(10-10)-oriented Na3VO4 surface (space group P6_3mc, No. 186) by r2SCAN meta-GGA -> ionisation energy 5.2 eV
ZrTi2Fe2Rh3Sn3 (space group P3m1, No. 156) by r2SCAN meta-GGA -> modulus of rigidity (G) 70 GPa, E-modulus 183 GPa
Ag4TeO5 (space group P-1, No. 2) by r2SCAN meta-GGA -> net magnetic moment μ 0.0 μ_B/atom
Cd3IrO6 (space group P-31c, No. 163) by r2SCAN meta-GGA -> atomic volume 13 Å³ per atom
Bi2IrO5 (space group C2/m, No. 12) by r²SCAN+rVV10 -> D_calc 10.51 g/cm³, E_hull (compound itself excluded from the hull) 89 meV atom⁻¹, atomization energy per atom 4.50 eV atom⁻¹, DOS(E_F) 0.23 per eV per atom
CrV7Si3BO16 (space group R3m) by r2SCAN meta-GGA -> calculated E_gap 0.5 eV
CuZn2FeO4 (space group P-3m1, No. 164) by HSE06 hybrid DFT -> atomic volume 12 Å³ per atom
Ni2WAl (space group P-1, No. 2) by r2SCAN meta-GGA -> formation energy per atom -0.3 eV atom⁻¹
ZnV2O4 (space group I41/a), bands: r2scan, kelvin: 600 by r²SCAN+DMFT on the frontier bands at 600 K, paramagnetic -> frontier-band DMFT gap in the paramagnetic phase 1.7 eV, persistent local magnetic moment (frontier-band DMFT) 2 μB
(101)-oriented cristobalite-type PON surface (space group I2_12_12_1, No. 24) by r2SCAN meta-GGA -> surface formation energy 1.3 J/m2
K2CoO3 (space group Cmme, No. 67) by r2SCAN meta-GGA -> formation energy per atom -1.5 eV atom⁻¹
VGaSi2 (space group Immm, No. 71) by r2SCAN meta-GGA -> largest atomic magnetic moment 1.16 μB, μ_0M_s 0.00 T, spin polarization ratio at the Fermi energy (absolute value) 0.00 %
ScAg3Sb2 (space group P4mm, No. 99) by r²SCAN+rVV10 -> DOS(E_F) 0.25 per eV per atom
MnTiO4 (space group I4_1md, No. 109) by HSE06 hybrid DFT -> calculated smallest direct band-gap energy E_g,dir 2.39 eV
SrNi(SeO4)2 (space group R-3) by r²SCAN+U -> formation energy per atom -1.4 eV atom⁻¹
(AsF3)(BF3) (space group P21/c) by r2SCAN meta-GGA -> formation energy per atom -2.6 eV atom⁻¹